Calculations on monoclinic (P21/c) Hf0.5Zr0.5O2 with Al on 6.25% of the cation sites and P on 6.25% of the cation sites (stress-free, one quasi-random Hf14Zr14Al2P2O64 cell) with r2SCAN+rVV10 (remark: not checked against measurements; a more distorted form of the stress-free monoclinic phase is lower) yield an energy relative to the polar orthorhombic Pca2_1 phase of -44.7 meV per formula unit.

With optB88-vdW//rev-vdW-DF2, we obtain for the reaction SiH2I2* → SiHI2* + H* on Si-terminated PtSi(011) (axes b < a < c) precovered with 3.8 CH2CHCH2 per nm² (1.58 nm² surface supercell) (remark: not checked against measurements) a ΔE_rxn (species adsorbed separately) of -0.80 eV.

Calculations on a Ga–vacancy defect pair (GaSb–VSb) in GaSb (gallium antimonide) (charge -1, atom: Sb with 4 Ga at 2.65 to 2.68 Å, 4.3 Å from the defect) with r2SCAN ΔSCF (remark: such values missed their lab check, which had only other elements; one k-point can split like atoms by about 0.3 eV) yield a Sb 3d BE shift vs. pristine crystal of -0.30 eV, a Sb 3d initial-state CLS vs. defect-free bulk of -0.29 eV and a final-state contribution to the Sb 3d core-level shift relative to the perfect crystal of -0.01 eV.

Calculations on gaseous Ir(N(CH3)2)Cl2 with PW6B95-D3(BJ)//ωB97X-D3(BJ) (remark: strong spin-orbit coupling is left out) yield a triplet energy relative to the singlet state of 27.5 kJ/mol.

With ωB97X-D3(BJ), we obtain for the metathesis reaction RhH₂F₄ + BH₃ → RhH₃F₃ + BH₂F in the gas phase (remark: a species has a lower, rearranged form; a species is a high-lying quartet, not what would really form) a Δ_rS(298 K, 1 bar) of 19.9 J/(mol K) and a vibrational zero-point term in Δ_rH of 10.2 kJ/mol.

Calculations on a Mg–Cu defect pair (Mg_{Si}–Cuᵢ) in α-quartz silica [P3₂21, no. 154] (charge +2, spin 3/2, about C1 symmetry, nucleus: Cu with 3 O at 1.85 to 1.94 Å, part of the defect, 3.95 Å from the atom with the most spin) with PBEsol on HSE06 geometries yield a Voronoi atomic spin population ρ of 0.637 electrons.

With HSE06 on r2SCAN geometries, we obtain for an O atom (bonded to 2 In and 2 Zn; 3.91 Å from the defect) at interstitial H (charge -1; as H on metal; nearest metals Zn at 1.6 Å, In at 2.0 Å, In at 3.3 Å, In at 3.3 Å and Zn at 3.4 Å) in amorphous oxide with a metal composition of In:Ga:Zn = 5:1:6 (remark: such values missed their lab check; a learned potential made the glass; usually not the lowest form at this charge) a ¹⁷O QCC (C_Q) of 5.31 MHz.

With binary-encounter-Bethe (BEB) theory on G0W0 levels//ωB97X-D3(BJ), we obtain for gaseous Sc(OMe)2 (name: dimethoxoscandium) (remark: not checked against measurements) a σ_ion (total, electron impact, 50 eV) of 13.7 Å², a σ_ion (total, electron impact, 70 eV) of 14.5 Å², a σ_ion (total, electron impact, 100 eV) of 14.2 Å², a σ_ion (total, electron impact, 200 eV) of 11.5 Å², a σ_ion (total, electron impact, 500 eV) of 6.86 Å² and a σ_ion (total, electron impact, 1000 eV) of 4.19 Å².

With r²SCAN, we obtain for O interstitial near the amorphous HfO₂/amorphous InGa₃Zn₂O₈ interface (5.9 Å into the amorphous InGa3Zn2O8 from interface 1, bonded to 1 Ga + 1 O + 1 Zn at charge 0, bonded to 3 Ga at charge -2) (remark: one site in one model; a metastable level in HSE06; the glass itself may hold the carrier; includes a wider rearrangement of the stack; the defect moves or rebonds away from this site; not converged with the cell's size; its depth differs with its charge; the same calculation in HSE06 missed its lab check) a -1/-2 CTL referenced to the VBM of amorphous InGa₃Zn₂O₈ of 0.54 eV.

With LDA on r2SCAN+rVV10 geometries, we obtain for a shorted capacitor of polar (Pca21) Hf0.5Zr0.5O2 (001) between W(110) electrodes (8 cation planes thick, ordered alloy, bcc W strained to fit the film, abrupt single-domain model, polarization counted from cubic fluorite, with Mo in place of all the outermost cations and 1 O added for each outermost cation at its top interface) (remark: not checked against measurements; sensitive to spin) a ΔΦ_Bn (mean of top and bottom interfaces, up minus down polarization) of -0.22 eV.

With r2SCAN+rVV10, we obtain for Gd-substituted BaTiO₃ perovskite (2 Gd replacing Ba, 1 Ba vacancy, 8-f.u. cell) (lowest-energy config. found, stress = 0, SG P4mm, pseudocubic a ≤ b ≤ c) (remark: not checked against measurements; functionals give different forms of the perovskite cell; the cell is polar, so this may be a frozen ferroelectric's response; includes local shifts around the defects) a polarization P from ionic displacements and formal charges of 48.8 μC/cm2.

Calculations on Pca2₁ Hf₀.₅Zr₀.₅O₂ with 3.12% Be on cation sites, compensated by vacancies on 1.56% of O sites (film constrained in plane to the (001) net of the polar phase, biaxially strained by +2%, own lowest-energy orientation, alloy modeled by one Zr₁₆Hf₁₅BeO₆₃ SQS) with r2SCAN+rVV10 yield a mean q_B(Be) of 1.76 e, a mean q_B(Hf) of 2.73 e, a mean q_B(Zr) of 2.69 e and a mean q_B(O) of -1.36 e.

Calculations on vacancy-mediated migration of Mn in RuSi (ruthenium monosilicide) [Pm3̄m, no. 221] (substitutional on the Ru site, paired with V_Ru) with RPBE on r2SCAN geometries (remark: the same calculation in r2SCAN missed its lab check; an upper bound; sensitive to the numerical settings) yield a Q at fixed vacancy concentration of 3.76 eV.

With r²SCAN, we obtain for Cl substituting for Al at the Σ3 (111)[1-10] symmetric tilt grain boundary in CsCl-type IrAl (substituting on the most compressed Al site, one solute atom per 0.62 nm²) (remark: not checked against measurements) a bulk-to-segregation-site energy difference for the solute, substitutional in bulk IrAl as reference (negative = exothermic segregation) of -1.55 eV.

With r2SCAN with HSE06 band edges + a polaron self-interaction correction, we obtain for substitutional Bi on the C site (BiC) in Si₂CN₄ (silicon carbodiimide nitride) [Aea2, no. 41] (remark: this method missed its lab check on levels) a ZPL position for electron capture by a center of charge 0 of 3.22 eV, an E_rel (e⁻ capture at q = 0) of 0.60 eV, an average phonon energy for electron capture in charge state 0 of 90 meV, a lower bound on the Huang–Rhys factor S for electron capture in charge state 0 of 6.7, a classical CC-diagram barrier to nonradiative electron trapping by a defect of charge 0 of 2.87 eV and an emission bandwidth at 300 K for electron capture by a center of charge 0 of 0.56 eV.

With r2SCAN+rVV10, we obtain for layered hexagonal GaN co-doped with 8.33 cat% Zn and 8.33 cat% Sn, held flat (zero stress, one Ga₄₀Zn₄Sn₄N₄₈ special quasirandom structure (SQS)) (remark: not checked against measurements) an energy difference from the wurtzite phase, E − E_wurtzite of 422.9 meV per formula unit.